Computed values

crystal & symmetry & system & method & computed band gap E$_{g}$ [eV] \\
\hline
Au$_{2}$PbS$_{3}$ & Cc & +0.5% axial strain in the [010] direction & DFT-PBE & 0.32 \\
Rb$_{2}$PbO$_{3}$ & Cmcm & +0.8% axial strain in the [100] direction & HSE06@PBE & 2.77 \\
ordered Ta$_{0.5}$Nb$_{0.5}$C & R$\bar{3}$m & - & RPBE & 0.00 \\
orthorhombic LiHgPO4 & Pnma, #62 & - & HSEsol & 3.17 \\
Sb2GaP3 & P-6m2 & - & DFT-PBEsol & 0.00 \\
InGaSe2 & - & sheet & HSE06@PBE & 2.47 \\
Mg3SbH3 & Pm-3m & - & HSE06@PBE & 2.18 \\
Al$_{2}$NP & R3m & shear strain of +3.38% between the [0001] and [1$\bar{1}$00] directions & WC & 0.00 \\